crystal	symmetry	case	method	remark	result
Cl-loss channel forming POCl⁻ in DEA to gaseous POCl2	-	-	B2GP-PLYP-D3(BJ)//ωB97X-D3(BJ)	not checked against measurements	thermochemical threshold energy at 0 K 0.25 eV
amorphous InGaZnO4 cooled from the melt at 3 K/ps	-	Ga atom (neighbours O at 1.82, 1.87 and 1.90 Å; nearest metal Zn at 3.06 Å; 1.62 Å from the defect) with the most spin in its sphere at an O vacancy (charge +1; the missing O was bonded to 1 In, 1 Ga and 2 Zn; nearest metals Ga at 1.6 Å, In at 2.1 Å, Zn at 2.5 Å, Zn at 2.5 Å and Zn at 3.7 Å)	r²SCAN	a learned potential made the glass; this form is never the stable one in HSE06	net s spin on the atom (in its PAW sphere) 0.117 electrons; net p spin on the atom (in its PAW sphere) 0.114 electrons; net d spin on the atom (in its PAW sphere) 0.004 electrons
amorphous HfO2 with 6.7 F per nm²	-	reaction Hf* + 4 F* + 3 HNMe2(g) → Hf vacancy + HfF(NMe2)3(g) + 3 HF(g) at a top Hf atom (originally bonded to 5 F and 1 O), 1.19 nm² cell	ωB97M-V//r²SCAN+rVV10	r2SCAN+rVV10 missed its lab check on which materials etch; one patch of a glass that a learned potential made; the surface is metastable, as it has a lower form	overall reaction energy per atom removed 7.92 eV
bare Cu(111) slab	-	surface Cu atom (bonded to 9 Cu, and to C of the adsorbate; 0.1 Å above the adsorbate-free surface's top heavy atom; one of 3 alike) beside intact adsorbed benzaldehyde, adsorbate coverage of 1.14 per nm²	RPBE ΔSCF on r²SCAN+rVV10 geometries	its lab check passed, but had no case like this	core-level Cu 2p3/2 binding energy (from the Fermi level, calibrated to one measured line) 932.88 eV; core-level Cu 2p3/2 binding-energy shift (relative to the substrate's own line) 0.07 eV
Sc,Nb-codoped polar orthorhombic ZrO2 (Pca2₁) with 12.5% Sc and 12.5% Nb on the cation sites	-	cell and ions relaxed to zero stress, single Zr24Sc4Nb4O64 SQS cell	HSE	-	mean static permittivity (at fixed strain) 26.6; static permittivity along the long axis a (at fixed strain) 22.1; static permittivity along b (at fixed strain) 28.8; static permittivity along the polar axis c (at fixed strain) 29.1
amorphous SiO2 with 4.1×10¹⁴ OH/cm²	-	NH3 adsorbed on a full inhibitor layer of bis(dimethylamino)dimethylsilane (bound by SiMe2(NMe2)2 + H* → SiC4H12N* + C2H7N; 2.1 per nm²), cell footprint 1.45 nm²	transition-state theory on rev-vdW-DF2//r²SCAN+rVV10	r2SCAN+rVV10 missed its lab check on layers' densities and losses; one patch of a glass that a learned potential made; the slab has a lower form	log10 of the rate constant of molecular desorption in s⁻¹ (150 °C) 12.9
antipolar Pbca HfO2 co-doped with 6.25% Sc on the cation sublattice and 3.12% F on the anion sublattice	-	cell and ions relaxed to zero stress, single Hf30Sc2O62F2 SQS cell	DFT-LDA	not checked against measurements	shortest edge of the pseudocubic cell 4.948 Å; middle edge of the pseudocubic cell 5.006 Å; longest edge of the pseudocubic cell 5.173 Å
short-circuited TiN(111)/Pca2_1-Hf0.5Zr0.5O2(001)/TiN(111) heterostructure with each electrode terminated by its Ti plane	-	NaCl-type TiN strained onto a cation-ordered film of 6 cation planes, sharp-interface monodomain model, polarization relative to the cubic CaF₂-type structure	HSE06 band edges on the r²SCAN+rVV10 line-up	this method missed its lab check; the film is so thin that its interfaces distort its middle; the film became distorted at an interface	electron barrier (interface that the polarization points away from) 1.23 eV; electron barrier (interface that the polarization points toward) 0.87 eV; hole barrier (interface that the polarization points away from) 4.45 eV; hole barrier (interface that the polarization points toward) 4.81 eV
gas-phase dissociative electron attachment e⁻ + SbMe2(NCO) → SbMe(NCO) + CH3⁻	-	-	r²SCAN-D4//ωB97X-D3(BJ)	not checked against measurements	thermochemical threshold energy at 0 K 2.44 eV
NaCl-type zirconium monophosphide	-	-	PBEsol + Boltzmann transport	the same calculation in r2SCAN missed its lab check; the mean free path is too short for Boltzmann transport to be reliable	phonon-limited resistivity at 295 K 22.9 μΩ cm; phonon-limited resistivity at 373 K 29.5 μΩ cm; phonon-limited resistivity at 673 K 52.8 μΩ cm
tetragonal (P42/nmc) ZrO2 with Zn on 3.12% of the cation sites and W on 3.12% of the cation sites	-	stress-free, one quasi-random Zr30ZnWO64 cell	r²SCAN+rVV10	not checked against measurements	theoretical band gap (counting any defect levels) 3.36 eV
a-Si3N4 slab terminated by NH2 (4.3 nm⁻²) and NH (4.3 nm⁻²)	-	reaction N-H* + Ru(acac)3 → N-Ru(acac)2* + Hacac (Ru(acac)3 = tris(acetylacetonato)ruthenium), 2.33 nm² slab cell, gas phase at 10 Pa	transition-state theory on optB88-vdW//r²SCAN+rVV10	not checked against measurements; its edge-sharing tetrahedra may be unusually reactive; one patch of a glass that a learned potential made; the slab has a lower form	Arrhenius activation energy of desorption of the gaseous product (250 °C) 0.84 eV; log10 of the rate constant of desorption of the gaseous product in s⁻¹ (250 °C) 11.1
gas-phase dissociative electron attachment e⁻ + Mo(NtBu)2Cl2 → Mo(NtBu)2Cl + Cl⁻	-	-	r²SCAN-D4//ωB97X-D3(BJ)	not checked against measurements	thermochemical threshold energy at 0 K 0.75 eV
gas-phase reaction BiH3 → BiH + H2	-	-	r²SCAN-D4//PBE0-D3(BJ)	not checked against measurements; the products need a change of spin	activation enthalpy at 298 K (one step) 104.0 kJ/mol
NiO + O⁺ + 2e⁻ channel in the electron ionization of gas-phase NiO2	-	-	B2GP-PLYP-D3(BJ)//ωB97X-D3(BJ)	not checked against measurements; a ground state's spin is unsure; spin-contaminated	thermochemical threshold energy at 0 K 16.87 eV
Rh(CH2CHCH2)2(CH2CCH2)* → Rh(CH2CHCH2)2* + CH2CCH2* on Si-terminated RhSi(011) (MnP-type, b < a < c)	-	-	r²SCAN+rVV10//rev-vdW-DF2	this method puts whole depositions too far uphill	reaction energy (each species adsorbed separately) -0.68 eV
iridium	Fm-3m	substrate-free layer, 0.67 nm thick, parallel to the (111) plane, 3 atomic layers thick, top surface covered by an ordered fluorine overlayer at 7.8 atoms nm⁻², T = 300 K, current ∥ [1-21]	PBEsol on rescaled r²SCAN geometries	not checked against measurements	ballistic conductance per width 14.4 G₀/nm; ballistic conductance per cross-sectional area 1.67 ×10¹⁵ S/m²; ratio to the bulk's ballistic conductance per area 0.827; ratio to the bulk's conductivity (at the same constant relaxation time) 0.649; ratio to the clean film's ballistic conductance (along the same crystal direction) 0.806
Ru2Y5	C2/c	r²SCAN geometry, b < c < a setting	HSE	-	product ρλ of resistivity and mean free path (constant mean free path, from the conductivity's mean over directions) 33.6 ×10⁻¹⁶ Ω m²
a-InGaZnO (In:Ga:Zn = 1:2:1)	-	O atom (bonded to 1 In and 3 Zn; 2.67 Å from the defect) at interstitial H (charge -1; as H on metal; nearest metals Ga at 1.7 Å, In at 2.1 Å, In at 2.4 Å, Zn at 2.8 Å and In at 3.0 Å)	HSE06 on r²SCAN geometries	such values missed their lab check; a learned potential made the glass; usually not the lowest form at this charge; includes a lasting rearrangement of the glass	quadrupole coupling C_Q of ¹⁷O 1.74 MHz
rhodium metal	Fm-3m	Zn substituting for Rh at an intrinsic stacking fault (ISF) on (111)	r²SCAN	not checked against measurements	segregation energy (on the site nearest the fault plane, negative if bound) -0.161 eV
a-InGaZnO (In:Ga:Zn = 4:2:3)	-	In atom (neighbours O at 2.07, 2.08, 2.11 and 2.21 Å; nearest metal In at 2.99 Å; 2.19 Å from the defect) at an O vacancy holding one H (charge 0; as H on metal; the missing O was bonded to 2 In and 1 Zn; nearest metals In at 1.8 Å, Zn at 2.0 Å, In at 2.2 Å, In at 3.5 Å and Ga at 3.5 Å)	LAK on r²SCAN geometries	a learned potential made the glass; it may ionize in a larger cell; this form is never the stable one in HSE06	net s spin on the atom (in its PAW sphere) 0.044 electrons; net p spin on the atom (in its PAW sphere) 0.040 electrons; net d spin on the atom (in its PAW sphere) 0.006 electrons
Mo3Al8	C2/m	random vacancies on the Al sublattice, 6.1 defects per 100 lattice sites, i.e. 8% of the Al sublattice, static lattice, directionally averaged	r²SCAN + Kubo-Greenwood on PBEsol geometries	not checked against measurements; unreliable and perhaps mostly an artifact, as the method gives even the perfect crystal a sizable resistivity; the host has few or slow carriers, so it may be off severalfold	residual resistivity 1020 μΩ cm; residual resistivity per defect concentration 170 μΩ cm per % of sites
SiH2CH3* → SiHCH3* + H* on the Si-terminated NiSi2(111) surface	-	-	rev-vdW-DF2	not checked against measurements	reaction energy (each species adsorbed separately) 0.07 eV
W vacancy in a stack of orthorhombic Hf0.5Zr0.5O2 between W(001) electrodes	-	electrode surface layer at interface 1, local coordination 2×Hf + 8×W, areal concentration 7.5×10¹³ cm⁻²	HSE	one site in one model; the defect moves or rebonds away from this site; a hybrid's energy for a metal is a doubtful reference; not checked against measurements	formation energy at the electrode's Fermi level (against bcc W) 0.76 eV
TiO2 (anatase, 8 f.u.) with Al on 1 of the Ti sites and F on 1 of the O sites	-	minimum-energy configuration among those examined, no residual stress, sp. gr. Cm	HSE06 on r²SCAN+rVV10 geometries	not checked against measurements	theoretical band gap 3.70 eV
detachment of the CH2CHCHCHCHCH ring from Ru(cyclo[CH2CHCHCHCHCH])* on Ru(0001), with both the ring and Ru remaining adsorbed	-	-	harmonic transition-state theory on rev-vdW-DF2	this method missed its lab check on barriers; the path may rise further; only an estimate, as no saddle converged	log10 of the forward rate constant in s⁻¹ (200 °C) 4.3; log10 of the forward rate constant in s⁻¹ (300 °C) 5.7; log10 of the forward rate constant in s⁻¹ (400 °C) 6.7; log10 of the backward rate constant in s⁻¹ (300 °C, per site at unit coverages) 1.4
OH adlayer on the Al/Co-terminated CoAl(110) surface	-	0.91 nm² of surface per periodic cell	RPBE//rev-vdW-DF2	not checked against measurements; the surface itself rearranges; at best metastable in rev-vdW-DF2	mean formation energy per adsorbate (15.4 per nm², against H2O(g) and H2(g)) -0.26 eV
HCl attack on an In(OH)2(H2O)-PH2 cluster representing InP with In–P bond rupture in aqueous medium	-	3 additional explicit water molecules, 1 M preassociated etchant, incoming ligand binds to the metal first	r²SCAN-D4/SMD//B3LYP-D4	this method missed its lab check; the change with temperature is unreliable; the metal has fewer neighbors than in many solids, so may react far more easily than its film; the metal may hold too few waters; ωB97M-V's barriers on metals are below measured ones	log10 of the Eyring rate per bond in s⁻¹ (80 °C, 1 mol/L of preassociated etchant) 1.2
Ru2B3	P63/mmc	grain-boundary-free, perfectly rough surfaces (p = 0), orientationally averaged	PBEsol + a Boltzmann size-effect model	not checked against measurements; its bulk resistivity comes from a calculation that missed its lab check	square-wire resistivity at 295 K (5 nm wide) 37.8 μΩ cm; square-wire resistivity at 295 K (10 nm wide) 21.7 μΩ cm; square-wire resistivity at 295 K (20 nm wide) 13.5 μΩ cm; square-wire resistivity at 295 K (50 nm wide) 8.54 μΩ cm
wurtzite AlN	P63mc	P on Al's site, in its lowest form at each charge	HSE	not checked against measurements	lowest principal value of the elastic dipole (positive if it expands the crystal) (charge +2, Fermi level at the valence band top) -12.9 eV; middle principal value of the elastic dipole (positive if it expands the crystal) (charge +2, Fermi level at the valence band top) -12.9 eV; highest principal value of the elastic dipole (positive if it expands the crystal) (charge +2, Fermi level at the valence band top) 6.2 eV
gaseous CHF3	-	name: trifluoromethane	binary-encounter-Bethe (BEB) theory on Hartree-Fock orbitals with an ωB97M-V threshold	its ionization threshold is unsure	peak total electron-impact ionization cross section 4.66 Å²
reaction of adsorbed Zn(C2H5)2F with adsorbed MoF5 to form adsorbed Mo(C2H5)F5 and Zn(C2H5)F on Mo(110)	-	-	RPBE//rev-vdW-DF2	a bond is so stretched that an adsorbate may be little more than its pieces; the barrier may be far too high, as the path may not begin at the reactant's lowest pose; only an estimate, as no saddle converged; a reactant or product has no intact minimum	activation barrier from the separately adsorbed reactants 1.16 eV